GAM run on Fe-Pt-Ni compound Fe3PtNi3 in I4mm, #107 finished: near-Fermi-level density of states (DOS, window half-width ≈ 0.4 eV) = 0.989 states/eV per atom, spin polarisation in the vicinity of the Fermi level = -65.93 %, largest local magnetic moment (spin contribution) = 2.935 μB
r2SCAN+D4 run on rubidium sodium magnesium fluoride Rb2NaMgF6 in I4/mmm, #139 finished: near-Fermi-level density of states (DOS, window half-width ≈ 0.4 eV) = 1.417 states/eV per atom
DFT-LDA run on Pd-In compound Pd2In3 in P-3m1, #164 finished: near-Fermi-level density of states (DOS, window half-width ≈ 0.4 eV) = 0.295 states/eV per atom
MVS run on Ca-Zn-In compound Ca3Zn8In3 in C2/m, #12, Cd substituting for In (Cd_In) (8-fold site), substituted fraction x = 1/6 finished: near-Fermi-level density of states (DOS, window half-width ≈ 0.4 eV) = 0.360 states/eV per atom
r2SCAN meta-GGA run on PPdS in P213, #198 finished: near-Fermi-level density of states (DOS, window half-width ≈ 0.4 eV) = 0.437 states/eV per atom
r2SCAN+SOC run on A15 IrMo3, Ta substituting for Mo (Ta_Mo), Ta doping level: 8.33% finished: near-Fermi-level density of states (DOS, window half-width ≈ 0.4 eV) = 1.013 states/eV per atom
BEEF-vdW run on palladium copper antimonide Pd12CuSb3 in P4/mmm, #123, neutral Sb vacancy (V_Sb) (site 1 of 2), 32-site supercell finished: near-Fermi-level density of states (DOS, window half-width ≈ 0.4 eV) = 0.768 states/eV per atom
r2SCAN-L run on Mg7YZn5 in Cm finished: near-Fermi-level density of states (DOS, window half-width ≈ 0.4 eV) = 0.324 states/eV per atom
GGA-PBEsol run on platinum cobalt nickel germanide PtCoNi2Ge4 in Pm, #6 finished: near-Fermi-level density of states (DOS, window half-width ≈ 0.4 eV) = 0.343 states/eV per atom, E_mix (ref. PtNi3Ge4 and PtCo3Ge4, both Pm) = -16.44 meV atom⁻¹
HSE06 hybrid DFT run on Ag8CuIn5 in P3m1 finished: near-Fermi-level density of states (DOS, window half-width ≈ 0.4 eV) = 0.252 states/eV per atom
GGA-PBEsol run on A15 GeMo3, Pt substituting for Mo (Pt_Mo), substituted fraction x = 1/24 finished: near-Fermi-level density of states (DOS, window half-width ≈ 0.4 eV) = 0.561 states/eV per atom
GGA-PBEsol run on AsAuTe in P-1, #2, neutral Ar in an interstitial position (Ar_i), 30-site supercell finished: near-Fermi-level density of states (DOS, window half-width ≈ 0.4 eV) = 0.351 states/eV per atom
HISS run on ordered Hf0.5Ti0.5WSi2 in Pm, #6, Ta substituting for Ti (Ta_Ti), substituted fraction x = 1/4 finished: near-Fermi-level density of states (DOS, window half-width ≈ 0.4 eV) = 0.195 states/eV per atom
mTASK run on calcium platinum boride CaPt3B in P-6m2, #187, neutral O in an interstitial position (O_i), 30-site supercell finished: near-Fermi-level density of states (DOS, window half-width ≈ 0.4 eV) = 0.242 states/eV per atom
GGA-PBEsol run on Sc2CrIr5B2 in P4/mbm, Mo substituting for Cr, 1 in 4 finished: near-Fermi-level density of states (DOS, window half-width ≈ 0.4 eV) = 0.506 states/eV per atom, spin polarisation in the vicinity of the Fermi level = 39.92 %, net spin magnetization integrated over the cell = 8.567 μB, largest local magnetic moment (spin contribution) = 2.614 μB
HSE12s run on BaCuAs in P63/mmc finished: near-Fermi-level density of states (DOS, window half-width ≈ 0.4 eV) = 0.051 states/eV per atom